{"formula": "orthorhombic Sc2PtZn3", "sg": "Fmmm", "xc": "r2SCAN meta-GGA", "N_3d(EF) of Sc in states/(eV·Sc atom)": 0.73, "N_5d(EF) of Pt in states/(eV·Pt atom)": 0.16, "N_3d(EF) of Zn in states/(eV·Zn atom)": 0.009}
{"formula": "monoclinic AgGa4Bi", "sg": "C2/m", "xc": "r2SCAN meta-GGA", "N_4d(EF) of Ag in states/(eV·Ag atom)": 0.060, "N_4s(EF) of Ga in states/(eV·Ga atom)": 0.067, "N_4p(EF) of Ga in states/(eV·Ga atom)": 0.25, "N_6s(EF) of Bi in states/(eV·Bi atom)": 0.028, "N_6p(EF) of Bi in states/(eV·Bi atom)": 0.34}
{"formula": "Hf2MoCo3", "sg": "P63/mmc", "xc": "r2SCAN meta-GGA", "N_5d(EF) of Hf in states/(eV·Hf atom)": 0.47, "N_4d(EF) of Mo in states/(eV·Mo atom)": 0.58, "N_3d(EF) of Co in states/(eV·Co atom)": 0.53}
{"formula": "monoclinic Pt8Ga2Sb", "sg": "C2/m", "xc": "r2SCAN meta-GGA", "N_5d(EF) of Pt in states/(eV·Pt atom)": 0.42, "N_4s(EF) of Ga in states/(eV·Ga atom)": 0.064, "N_4p(EF) of Ga in states/(eV·Ga atom)": 0.24, "N_5s(EF) of Sb in states/(eV·Sb atom)": 0.10, "N_5p(EF) of Sb in states/(eV·Sb atom)": 0.29}
{"formula": "Sr2ZnPtO6", "sg": "R-3", "xc": "r2SCAN meta-GGA", "N_4d(EF) of Sr in states/(eV·Sr atom)": 0.063, "N_3d(EF) of Zn in states/(eV·Zn atom)": 0.041, "N_5d(EF) of Pt in states/(eV·Pt atom)": 1.15, "N_2p(EF) of O in states/(eV·O atom)": 0.35}
{"formula": "Pd5Ag2Sn", "sg": "I4/mmm", "xc": "r2SCAN meta-GGA", "N_4d(EF) of Pd in states/(eV·Pd atom)": 0.12, "N_4d(EF) of Ag in states/(eV·Ag atom)": 0.029, "N_5s(EF) of Sn in states/(eV·Sn atom)": 0.096, "N_5p(EF) of Sn in states/(eV·Sn atom)": 0.20}
{"formula": "tetragonal Y2PdZn7", "sg": "P-4m2", "xc": "r2SCAN meta-GGA", "N_4d(EF) of Y in states/(eV·Y atom)": 1.23, "N_4d(EF) of Pd in states/(eV·Pd atom)": 0.22, "N_3d(EF) of Zn in states/(eV·Zn atom)": 0.011}
{"formula": "monoclinic Ag2Zn2Al3", "sg": "C2/m", "xc": "r2SCAN meta-GGA", "N_4d(EF) of Ag in states/(eV·Ag atom)": 0.048, "N_3d(EF) of Zn in states/(eV·Zn atom)": 0.009, "N_3p(EF) of Al in states/(eV·Al atom)": 0.27}
{"formula": "BaCa2La", "sg": "R3m", "xc": "r2SCAN meta-GGA", "N_5d(EF) of Ba in states/(eV·Ba atom)": 0.65, "N_3d(EF) of Ca in states/(eV·Ca atom)": 0.22, "N_5d(EF) of La in states/(eV·La atom)": 0.37, "N_4f(EF) of La in states/(eV·La atom)": 0.024}
{"formula": "hexagonal SrMg2Pd3", "sg": "P6/mmm", "xc": "r2SCAN meta-GGA", "N_4d(EF) of Sr in states/(eV·Sr atom)": 0.42, "N_4d(EF) of Pd in states/(eV·Pd atom)": 0.11}
{"formula": "Y2PdPt3Ge4", "sg": "P-4m2", "xc": "r2SCAN meta-GGA", "N_4d(EF) of Y in states/(eV·Y atom)": 0.70, "N_4d(EF) of Pd in states/(eV·Pd atom)": 0.37, "N_5d(EF) of Pt in states/(eV·Pt atom)": 0.33, "N_4s(EF) of Ge in states/(eV·Ge atom)": 0.083, "N_4p(EF) of Ge in states/(eV·Ge atom)": 0.36}
{"formula": "Sr2NiPd4Sb3", "sg": "P-4m2", "xc": "r2SCAN meta-GGA", "N_4d(EF) of Sr in states/(eV·Sr atom)": 0.35, "N_3d(EF) of Ni in states/(eV·Ni atom)": 1.10, "N_4d(EF) of Pd in states/(eV·Pd atom)": 0.30, "N_5s(EF) of Sb in states/(eV·Sb atom)": 0.031, "N_5p(EF) of Sb in states/(eV·Sb atom)": 0.52}